formula, symmetry, observed, functional, calculated bandgap [eV]
Ba5Ta4O15, P-3m1, "band gap 3.9 eV (layered perovskite type, powder)", WC, 3.1